Task: estimate the r2SCAN meta-GGA result for an In atom (bonded to 5 O; 3.52 Å from the defect) at interstitial H (charge -1; as a hydroxyl; nearest metals Zn at 2.5 Å, Zn at 2.6 Å, Zn at 2.7 Å, Zn at 2.8 Å and Zn at 2.9 Å) in a-InZnO (In:Zn = 1:2) (remark: not checked against measurements; a learned potential made the glass; it may ionize in a larger cell; metals trap two of the electrons, and in HSE06 such forms are almost never as stable as charge +1; includes a lasting rearrangement of the glass; without the cell's charged background, about 0.2 eV higher per unit of positive charge; with the core hole its sign may differ).
Answer: initial-state In 1s binding-energy shift (relative to its element's mean in the defect-free film) 0.32 eV and initial-state In 1s binding-energy shift (relative to the same atom without the defect) -0.03 eV

Q: What does r2SCAN meta-GGA give for an In atom (bonded to 5 O; 3.08 Å from the defect) (the higher in shift of 2 such) at an O vacancy with one H 3.6 Å away (charge -1; as H on metal; the missing O was bonded to 1 In, 2 Ga and 1 Zn; the metals nearest to the vacant site are Ga at 1.3 Å, In at 1.7 Å, Zn at 2.7 Å, Ga at 3.1 Å and Zn at 3.3 Å) in amorphous indium gallium zinc oxide with an atomic ratio of In:Ga:Zn = 2:1:3 (remark: not checked against measurements; a learned potential made the glass; metals trap two of the electrons, and in HSE06 such forms are almost never as stable as charge +1; without the cell's charged background, about 0.2 eV higher per unit of positive charge; with the core hole its sign may differ)?
A: The initial-state In 1s binding-energy shift (relative to its element's mean in the defect-free film) is 0.03 eV and the initial-state In 1s binding-energy shift (relative to the same atom without the defect) is 0.10 eV.

Task: estimate the r2SCAN meta-GGA result for an In atom (bonded to 5 O; to 6 O without the defect; 2.52 Å from the defect) at an O vacancy (charge +2; the missing O was bonded to 3 In; nearest metals In at 2.1 Å, In at 2.2 Å, In at 2.5 Å, In at 3.4 Å and In at 3.8 Å) in amorphous In2O3 (a-In2O3) (remark: not checked against measurements; a learned potential made the glass; without the cell's charged background, about 0.2 eV higher per unit of positive charge; with the core hole its sign may differ).
Answer: initial-state In 1s binding-energy shift (relative to its element's mean in the defect-free film) 0.28 eV and initial-state In 1s binding-energy shift (relative to the same atom without the defect) 0.68 eV

Q: What does r2SCAN meta-GGA give for an In atom (bonded to 4 O; 3.64 Å from the defect) at an O vacancy (charge 0; the missing O was bonded to 2 In and 2 Zn; nearest metals In at 1.6 Å, In at 1.8 Å, Zn at 2.3 Å, Zn at 2.5 Å and Zn at 3.2 Å) in amorphous indium gallium zinc oxide with an atomic ratio of In:Ga:Zn = 3:1:1 (remark: not checked against measurements; a learned potential made the glass; includes a lasting rearrangement of the glass; with the core hole its sign may differ)?
A: The initial-state In 1s binding-energy shift (relative to its element's mean in the defect-free film) is 0.59 eV and the initial-state In 1s binding-energy shift (relative to the same atom without the defect) is 0.15 eV.

Task: estimate the r2SCAN meta-GGA result for an In atom (bonded to 5 O; 3.94 Å from the defect) at an O vacancy holding one H (charge +1; as H on metal; the missing O was bonded to 3 In and 1 Zn; nearest metals In at 2.2 Å, In at 2.3 Å, Zn at 2.7 Å, In at 2.7 Å and Zn at 3.6 Å) in amorphous indium gallium zinc oxide with an atomic ratio of In:Ga:Zn = 10:1:1 (remark: not checked against measurements; a learned potential made the glass; without the cell's charged background, about 0.2 eV higher per unit of positive charge; with the core hole its sign may differ).
Answer: initial-state In 1s binding-energy shift (relative to its element's mean in the defect-free film) 0.02 eV and initial-state In 1s binding-energy shift (relative to the same atom without the defect) 0.04 eV